Relaxed structures from a DFT study of Si on Sb's site at the Sb core of the 30° Shockley partial in AlSb (F-43m)

They can include metastable forms and reference structures, such as a clean host or a free molecule. Learned potentials proposed many of the starting structures, and made any amorphous part.

The defect in the dipole's cell (Al288Sb287Si, charge -2, net moment 1 μB), relaxed in r2SCAN:
576
Lattice="23.3494 -21.4254 1.0394 22.1577 21.4254 -0.9375 0 0 17.4789" pbc="T T T"
Sb 13.609 10.243 -0.402
Al 16.15 11.126 -0.264
Al 31.298 11.153 -0.327
Sb 18.726 6.678 -0.214
Sb 26.31 6.672 -0.179
Al 21.254 7.562 -0.177
Al 28.825 7.562 -0.237
Sb 21.229 10.237 -0.191
Sb 28.793 10.232 -0.239
Al 23.755 11.126 -0.184
Sb 16.182 13.81 -0.234
Al 18.722 14.696 -0.155
Al 26.28 14.696 -0.175
Al 18.787 4.003 -0.143
Al 26.382 4 -0.119
Sb 23.76 13.8 -0.144
Sb 18.789 17.373 -0.062
Sb 26.308 17.367 -0.092
Al 16.546 0.442 0.049
Al 24.004 0.434 0.036
Al 21.329 18.281 -0.033
Sb 14.096 -0.49 0.144
Al 14.128 -3.166 0.289
Al 29.268 -3.117 0.252
Sb 31.911 -7.56 0.421
Sb 34.464 -3.908 0.416
Al 11.689 -6.841 0.507
Al 34.444 -6.613 0.523
Sb 11.702 -4.221 0.534
Sb 9.142 -7.623 0.648
Al 6.659 -3.14 0.787
Al 37.026 -3.064 0.911
Sb 6.718 -0.46 0.983
Al 4.273 0.473 1.062
Sb 44.88 -0.463 1.174
Al 42.389 0.448 1.236
Sb 4.617 3.136 1.326
Sb 37.193 -0.403 1.367
Al 7.199 3.983 1.42
Sb 7.242 6.674 1.503
Al 37.579 4.082 1.618
Sb 37.62 6.743 1.659
Al 9.792 7.542 1.698
Sb 12.421 3.018 1.815
Sb 35.071 3.261 1.81
Al 32.586 7.627 1.806
Sb 32.569 10.284 1.833
Al 12.343 11.169 1.758
Al 14.935 3.972 1.945
Sb 14.902 6.661 1.863
Sb 30.094 6.682 1.94
Sb 17.426 10.239 1.934
Si 10.434 -0.684 1.98
Al 30.157 4.007 2.004
Sb 22.527 6.674 2.015
Al 17.435 7.557 1.956
Al 25.047 7.563 2.007
Sb 25.018 10.236 1.997
Al 19.96 11.126 1.992
Al 27.537 11.13 1.954
Sb 19.979 13.804 2.032
Sb 27.538 13.8 1.99
Sb 32.739 -0.451 2.12
Sb 20.075 3.114 2.064
Sb 27.651 3.109 2.069
Al 22.594 4 2.079
Al 22.509 14.699 2.051
Sb 22.563 17.374 2.143
Al 25.091 18.282 2.119
Sb 25.301 -0.458 2.221
Al 12.626 0.335 2.218
Al 20.244 0.444 2.234
Al 27.81 0.437 2.181
Sb 17.75 -0.453 2.275
Sb 20.398 -18.296 2.397
Al 22.921 -17.392 2.362
Sb 22.992 -14.715 2.443
Al 22.989 -6.688 2.449
Sb 22.928 -4.015 2.375
Al 17.871 -3.126 2.398
Al 25.448 -3.129 2.38
Al 17.974 -13.803 2.507
Al 25.523 -13.826 2.456
Sb 17.977 -11.133 2.534
Sb 25.547 -11.147 2.484
Al 28.081 -10.263 2.534
Al 20.494 -10.247 2.485
Sb 20.47 -7.575 2.467
Sb 28.072 -7.583 2.501
Al 15.422 -6.7 2.544
Sb 15.375 -4.032 2.489
Sb 30.563 -4.01 2.48
Al 33.09 -3.075 2.532
Al 30.605 -6.688 2.581
Al 10.411 -3.077 2.586
Al 35.054 0.722 2.619
Sb 33.165 -11.182 2.687
Al 12.94 -10.288 2.672
Sb 12.929 -7.635 2.703
Sb 35.715 -7.556 2.739
Al 7.892 -6.718 2.846
Sb 7.93 -4.064 2.908
Al 38.265 -6.702 2.98
Al 8.376 0.353 2.967
Sb 38.324 -4.021 3.071
Al 40.888 -3.144 3.172
Sb 3.065 -0.461 3.238
Al 0.582 0.456 3.301
Sb 41.146 -0.473 3.404
Al 38.651 0.401 3.507
Sb 8.521 3.028 3.571
Sb 38.801 3.102 3.753
Al 11.077 3.904 3.923
Sb 11.078 6.613 3.908
Al 36.366 7.619 3.864
Al 33.867 4.185 4.006
Sb 33.828 6.823 3.998
Al 13.608 7.548 4.023
Sb 13.613 10.247 3.968
Al 31.311 11.156 4.038
Al 28.832 7.576 4.129
Sb 28.8 10.246 4.128
Al 16.151 11.136 4.107
Sb 16.175 13.821 4.14
Sb 16.252 3.107 4.168
Sb 31.424 3.11 4.177
Al 18.78 3.997 4.228
Al 26.382 4.001 4.248
Sb 18.723 6.675 4.156
Sb 26.319 6.675 4.189
Al 21.251 7.561 4.193
Sb 21.233 10.238 4.178
Al 23.759 11.131 4.185
Sb 23.774 13.808 4.223
Al 18.716 14.7 4.22
Al 26.298 14.709 4.19
Al 31.518 0.414 4.329
Sb 23.872 3.11 4.274
Sb 18.776 17.377 4.321
Sb 26.357 17.384 4.27
Al 21.315 18.281 4.343
Sb 21.531 -0.452 4.419
Sb 29.019 -0.459 4.412
Al 16.407 0.438 4.412
Al 24.033 0.438 4.397
Sb 24.167 -18.29 4.54
Sb 13.904 -0.471 4.469
Al 19.146 -17.399 4.6
Al 26.712 -17.395 4.557
Sb 26.784 -14.714 4.643
Al 21.733 -13.823 4.637
Sb 24.258 -7.58 4.644
Sb 19.145 -4.016 4.584
Sb 26.729 -4.023 4.589
Al 21.653 -3.124 4.55
Al 29.254 -3.122 4.63
Sb 19.214 -14.719 4.675
Al 29.329 -13.836 4.714
Sb 21.751 -11.145 4.668
Sb 29.361 -11.148 4.731
Al 24.276 -10.257 4.666
Al 16.718 -10.247 4.73
Sb 16.694 -7.58 4.719
Al 19.204 -6.687 4.653
Al 26.787 -6.698 4.672
Al 14.083 -3.134 4.66
Sb 14.212 -11.153 4.833
Al 31.902 -10.257 4.849
Sb 31.916 -7.559 4.79
Sb 11.578 -3.997 4.829
Sb 34.482 -3.907 4.78
Al 11.634 -6.673 4.855
Al 34.451 -6.614 4.889
Sb 9.138 -7.607 5.013
Al 6.729 -3.13 5.128
Sb 6.992 -0.451 5.199
Al 35.113 0.721 5.234
Al 37.066 -3.099 5.26
Al 4.471 0.443 5.355
Sb 44.822 -0.462 5.568
Al 42.326 0.448 5.643
Sb 37.425 -0.472 5.718
Sb 4.649 3.12 5.68
Al 7.222 3.971 5.741
Sb 7.255 6.665 5.853
Al 37.605 4.085 5.957
Sb 37.628 6.746 6.027
Sb 35.114 3.238 6.134
Al 9.8 7.535 6.06
Al 12.343 11.169 6.128
Sb 12.409 3.053 6.19
Sb 14.903 6.666 6.236
Al 32.58 7.641 6.209
Sb 32.566 10.297 6.217
Al 14.94 3.978 6.322
Al 30.146 4.014 6.342
Sb 30.088 6.69 6.309
Al 17.437 7.559 6.326
Sb 17.429 10.24 6.301
Al 27.534 11.124 6.324
Sb 20.075 3.114 6.432
Sb 27.642 3.111 6.439
Al 22.594 3.998 6.448
Sb 22.527 6.673 6.384
Al 25.047 7.56 6.373
Sb 25.016 10.233 6.366
Al 19.963 11.127 6.36
Sb 19.987 13.804 6.397
Sb 27.527 13.792 6.364
Al 22.517 14.702 6.415
Sb 32.958 -0.391 6.472
Sb 22.581 17.378 6.502
Al 25.111 18.291 6.472
Sb 17.738 -0.451 6.591
Sb 25.268 -0.461 6.611
Al 20.237 0.442 6.576
Al 27.767 0.438 6.582
Al 22.913 -17.393 6.735
Al 12.658 0.408 6.666
Sb 20.386 -18.296 6.771
Sb 22.989 -14.715 6.814
Al 25.52 -13.821 6.826
Sb 20.466 -7.573 6.842
Al 22.985 -6.689 6.823
Sb 15.364 -4.028 6.835
Sb 22.921 -4.016 6.751
Sb 30.589 -3.989 6.844
Al 17.861 -3.122 6.754
Al 25.441 -3.131 6.754
Al 17.979 -13.798 6.874
Sb 17.977 -11.129 6.908
Sb 25.549 -11.142 6.853
Al 28.085 -10.257 6.904
Al 20.494 -10.245 6.858
Sb 28.083 -7.574 6.87
Al 15.417 -6.696 6.902
Al 30.618 -6.673 6.948
Al 33.121 -3.041 6.889
Al 12.932 -10.265 7.013
Sb 12.913 -7.606 7.006
Sb 33.168 -11.187 7.056
Sb 35.712 -7.555 7.112
Al 10.4 -3.229 7.125
Al 7.88 -6.733 7.221
Sb 7.886 -4.079 7.306
Al 38.259 -6.697 7.361
Sb 38.307 -4.015 7.468
Sb 3.147 -0.45 7.525
Al 8.06 0.443 7.523
Al 40.869 -3.134 7.554
Sb 10.432 -0.642 7.598
Al 0.648 0.452 7.618
Sb 41.055 -0.457 7.823
Al 38.552 0.476 7.965
Sb 8.473 3.087 7.957
Sb 38.785 3.15 8.136
Al 36.362 7.626 8.228
Al 11.064 3.895 8.314
Al 33.866 4.063 8.348
Sb 11.068 6.607 8.283
Sb 13.612 10.245 8.338
Sb 33.852 6.734 8.355
Al 13.601 7.546 8.394
Al 31.296 11.161 8.411
Sb 16.265 3.106 8.54
Sb 31.39 3.138 8.534
Sb 18.727 6.681 8.526
Al 28.824 7.564 8.502
Sb 21.232 10.239 8.549
Sb 28.793 10.235 8.5
Al 16.153 11.129 8.475
Sb 16.184 13.812 8.505
Al 31.604 0.475 8.615
Sb 23.867 3.107 8.646
Al 18.785 4.004 8.597
Al 26.38 4 8.62
Sb 26.309 6.673 8.561
Al 21.254 7.563 8.562
Al 23.757 11.13 8.555
Sb 23.765 13.805 8.595
Al 18.725 14.698 8.584
Al 26.286 14.704 8.562
Sb 26.325 17.378 8.645
Sb 29.096 -0.449 8.745
Sb 18.796 17.375 8.677
Al 21.338 18.282 8.703
Sb 14.047 -0.467 8.838
Sb 21.481 -0.452 8.795
Al 16.516 0.438 8.786
Al 23.991 0.434 8.778
Sb 24.182 -18.293 8.898
Al 26.726 -17.399 8.908
Al 21.636 -3.123 8.921
Al 19.147 -17.393 8.977
Sb 19.214 -14.714 9.046
Sb 26.791 -14.719 9.002
Al 21.735 -13.822 9.008
Sb 21.755 -11.144 9.036
Al 24.28 -10.255 9.035
Sb 24.265 -7.578 9.011
Al 19.188 -6.683 9.023
Al 26.793 -6.692 9.039
Sb 19.123 -4.01 8.953
Sb 26.74 -4.015 8.955
Al 14.108 -3.144 9.026
Al 29.268 -3.116 8.992
Al 29.338 -13.848 9.071
Sb 29.363 -11.157 9.096
Al 16.705 -10.245 9.1
Sb 16.674 -7.575 9.09
Sb 14.188 -11.13 9.196
Al 31.902 -10.262 9.215
Sb 31.912 -7.563 9.16
Al 11.683 -6.807 9.243
Sb 11.671 -4.181 9.248
Sb 34.464 -3.909 9.155
Al 34.444 -6.615 9.262
Sb 9.14 -7.613 9.385
Al 6.68 -3.123 9.518
Al 37.026 -3.065 9.65
Sb 6.767 -0.438 9.701
Al 4.303 0.464 9.779
Sb 44.903 -0.462 9.904
Al 42.405 0.446 9.971
Sb 37.193 -0.404 10.107
Sb 4.617 3.132 10.061
Al 7.192 3.991 10.136
Sb 7.243 6.678 10.235
Al 37.579 4.084 10.355
Sb 37.619 6.745 10.394
Al 9.795 7.534 10.435
Sb 35.071 3.261 10.549
Al 32.586 7.63 10.544
Al 12.343 11.167 10.498
Sb 12.427 3.053 10.566
Sb 14.905 6.671 10.605
Sb 32.568 10.288 10.571
Al 14.948 3.987 10.688
Al 30.156 4.008 10.743
Sb 30.094 6.684 10.678
Al 17.439 7.562 10.697
Al 25.044 7.56 10.747
Sb 17.428 10.242 10.674
Sb 25.014 10.232 10.737
Al 19.962 11.129 10.731
Al 27.532 11.123 10.694
Sb 27.526 13.792 10.731
Sb 20.069 3.112 10.805
Sb 27.651 3.11 10.808
Al 22.589 3.997 10.819
Sb 22.524 6.671 10.756
Sb 19.981 13.807 10.771
Al 22.512 14.701 10.79
Sb 10.364 -0.652 10.885
Sb 32.74 -0.451 10.858
Al 27.808 0.437 10.919
Sb 22.569 17.377 10.882
Al 25.098 18.286 10.857
Sb 25.298 -0.458 10.957
Sb 17.713 -0.448 11.026
Al 12.747 0.408 11.003
Al 20.218 0.441 10.978
Sb 20.404 -18.298 11.134
Al 22.927 -17.395 11.097
Sb 22.926 -4.015 11.112
Al 17.859 -3.12 11.139
Al 25.446 -3.129 11.118
Sb 22.996 -14.718 11.18
Al 17.973 -13.802 11.245
Al 25.527 -13.829 11.191
Sb 25.549 -11.149 11.221
Al 20.493 -10.246 11.222
Sb 20.468 -7.574 11.202
Sb 28.073 -7.585 11.239
Al 22.988 -6.688 11.187
Sb 15.357 -4.018 11.226
Sb 30.564 -4.011 11.218
Sb 17.976 -11.133 11.27
Al 28.083 -10.266 11.269
Al 15.412 -6.689 11.285
Al 30.606 -6.689 11.319
Al 33.09 -3.076 11.271
Sb 33.167 -11.188 11.427
Al 12.934 -10.269 11.412
Sb 12.914 -7.61 11.448
Al 10.399 -3.224 11.409
Al 35.054 0.722 11.357
Sb 35.716 -7.558 11.479
Al 7.88 -6.738 11.589
Al 38.266 -6.702 11.719
Sb 7.892 -4.083 11.663
Sb 38.326 -4.022 11.809
Al 40.89 -3.144 11.909
Al 8.177 0.432 11.867
Sb 3.093 -0.456 11.973
Al 0.601 0.452 12.037
Sb 41.152 -0.473 12.137
Al 38.656 0.4 12.242
Sb 8.486 3.083 12.325
Sb 38.803 3.102 12.489
Al 36.366 7.619 12.599
Al 11.069 3.892 12.686
Al 33.867 4.184 12.744
Sb 11.071 6.605 12.655
Sb 33.828 6.823 12.735
Sb 13.61 10.243 12.709
Al 13.603 7.543 12.766
Al 16.149 11.133 12.847
Al 31.311 11.15 12.779
Sb 16.247 3.102 12.915
Sb 31.424 3.11 12.915
Sb 18.719 6.671 12.897
Sb 26.318 6.674 12.928
Al 21.248 7.558 12.934
Al 28.831 7.573 12.869
Sb 21.229 10.235 12.918
Sb 28.798 10.243 12.868
Al 23.755 11.128 12.926
Sb 16.174 13.819 12.879
Al 26.292 14.702 12.934
Sb 23.871 3.108 13.012
Al 18.776 3.993 12.972
Al 26.382 4 12.987
Sb 23.768 13.804 12.964
Al 18.715 14.699 12.959
Sb 26.341 17.378 13.018
Sb 29.019 -0.46 13.148
Al 24.031 0.437 13.133
Al 31.519 0.414 13.067
Sb 18.775 17.376 13.059
Al 21.314 18.281 13.08
Sb 21.528 -0.454 13.152
Al 16.391 0.433 13.193
Sb 24.168 -18.292 13.278
Al 19.148 -17.4 13.336
Al 26.711 -17.394 13.292
Sb 19.144 -4.017 13.318
Sb 26.729 -4.024 13.326
Al 21.652 -3.125 13.287
Sb 13.87 -0.465 13.306
Sb 19.216 -14.72 13.412
Sb 26.785 -14.714 13.38
Al 21.736 -13.825 13.373
Al 29.328 -13.834 13.449
Sb 21.752 -11.146 13.404
Al 24.277 -10.258 13.402
Sb 24.259 -7.582 13.38
Al 19.204 -6.688 13.389
Al 26.788 -6.7 13.409
Al 14.085 -3.133 13.413
Al 29.254 -3.122 13.368
Sb 29.361 -11.147 13.468
Al 16.718 -10.248 13.466
Sb 16.694 -7.581 13.452
Sb 31.917 -7.559 13.528
Sb 34.483 -3.907 13.519
Sb 14.212 -11.152 13.564
Al 31.902 -10.258 13.586
Al 11.636 -6.686 13.634
Al 34.451 -6.614 13.628
Sb 11.587 -4.007 13.659
Sb 9.136 -7.613 13.757
Al 6.712 -3.151 13.893
Al 37.067 -3.098 13.998
Al 35.113 0.721 13.972
Sb 6.916 -0.472 14.053
Al 4.416 0.45 14.147
Sb 44.826 -0.461 14.301
Al 42.329 0.448 14.378
Sb 4.633 3.127 14.427
Sb 37.427 -0.471 14.454
Al 7.196 3.999 14.501
Sb 7.245 6.684 14.601
Al 37.606 4.084 14.693
Sb 37.629 6.744 14.761
Al 9.796 7.54 14.803
Sb 35.115 3.237 14.872
Al 32.58 7.636 14.948
Al 12.342 11.17 14.868
Sb 12.382 3.02 14.959
Sb 14.891 6.649 14.979
Sb 30.088 6.687 15.048
Sb 17.423 10.231 15.041
Sb 32.567 10.291 14.957
Al 14.923 3.957 15.067
Al 30.146 4.012 15.081
Sb 22.527 6.671 15.123
Al 17.428 7.548 15.067
Al 25.047 7.559 15.113
Sb 25.014 10.231 15.106
Al 19.958 11.121 15.1
Al 27.533 11.12 15.065
Sb 19.981 13.799 15.137
Sb 27.524 13.787 15.106
Sb 32.958 -0.39 15.211
Sb 20.078 3.112 15.172
Sb 27.643 3.11 15.178
Al 22.596 3.998 15.187
Al 22.511 14.697 15.157
Sb 22.567 17.373 15.243
Al 25.094 18.287 15.22
Sb 17.759 -0.459 15.339
Sb 25.272 -0.462 15.345
Al 20.253 0.441 15.317
Al 27.769 0.437 15.319
Sb 20.385 -18.297 15.51
Al 22.913 -17.393 15.473
Sb 22.924 -4.018 15.487
Al 17.873 -3.13 15.496
Al 25.442 -3.132 15.491
Sb 22.989 -14.715 15.553
Al 17.98 -13.801 15.611
Al 25.52 -13.821 15.565
Sb 17.979 -11.132 15.643
Sb 25.549 -11.141 15.592
Al 28.085 -10.257 15.643
Al 20.496 -10.247 15.594
Sb 20.469 -7.575 15.577
Sb 28.082 -7.575 15.609
Al 15.426 -6.706 15.642
Al 22.987 -6.691 15.56
Sb 15.379 -4.039 15.574
Sb 30.589 -3.988 15.582
Al 33.121 -3.041 15.628
Al 12.612 0.383 15.561
Al 30.617 -6.673 15.687
Sb 33.166 -11.184 15.796
Al 12.939 -10.287 15.755
Sb 12.928 -7.633 15.757
Sb 35.711 -7.555 15.852
Al 7.88 -6.749 15.966
Al 10.389 -3.233 15.961
Al 38.258 -6.698 16.101
Sb 7.879 -4.095 16.063
Sb 38.305 -4.015 16.207
Al 40.867 -3.134 16.293
Sb 3.105 -0.454 16.299
Al 8.015 0.45 16.338
Al 0.617 0.456 16.371
Sb 41.054 -0.456 16.559
Sb 10.369 -0.659 16.728
Al 38.551 0.476 16.702
Sb 8.456 3.097 16.703
Sb 38.784 3.151 16.875
Sb 11.061 6.614 17.025
Al 36.366 7.614 16.967
Al 11.051 3.905 17.074
Al 33.866 4.061 17.088
Sb 33.853 6.731 17.095
Al 13.597 7.544 17.136
Sb 16.268 3.103 17.28
Sb 31.389 3.136 17.274
Al 31.604 0.473 17.355
Sb 23.87 3.107 17.385
Sb 21.499 -0.454 17.532
Sb 29.096 -0.45 17.484
Sb 24.174 -18.291 17.642
Al 19.146 -17.392 17.715
Al 26.717 -17.394 17.658
Sb 26.786 -14.714 17.745
Al 21.734 -13.821 17.747
Sb 19.135 -4.017 17.693
Sb 26.74 -4.015 17.694
Al 21.645 -3.126 17.659
Sb 19.213 -14.714 17.785
Al 29.332 -13.842 17.823
Sb 29.361 -11.153 17.84
Sb 21.755 -11.144 17.776
Al 16.71 -10.253 17.838
Al 24.28 -10.255 17.775
Sb 16.684 -7.584 17.828
Sb 24.265 -7.578 17.751
Al 19.196 -6.689 17.761
Al 26.793 -6.692 17.778
Sb 14.196 -11.146 17.936
Al 31.9 -10.258 17.956
